DFT results

Calculations on an In atom (bonded to 5 O; 3.87 Å from the defect) at an O vacancy (charge 0; the missing O was bonded to 2 In and 1 Ga; nearest metals In at 1.5 Å, In at 2.0 Å, Ga at 2.9 Å, Ga at 3.2 Å and In at 3.2 Å) in low-density non-crystalline InGaZnO₄ (mass density 5.53 g/cm³) with LAK on r2SCAN geometries (remark: such values missed their lab check, which had only other elements; a learned potential made the glass) yield a ¹¹⁵In nuclear quadrupole coupling constant (C_Q) of -226 MHz.
With HSE06 on r2SCAN geometries, we obtain for an In atom (bonded to 6 O; 3.62 Å from the defect) at an O vacancy (charge 0; the missing O was bonded to 4 Zn; nearest metals Zn at 1.6 Å, Zn at 1.7 Å, Zn at 1.8 Å, Zn at 1.9 Å and Zn at 2.7 Å) in a-In–Ga–Zn–O with cation ratio In:Ga:Zn = 1:3:6 (remark: such values missed their lab check, which had only other elements; a learned potential made the glass) a ¹¹⁵In nuclear quadrupole coupling constant (C_Q) of -125 MHz.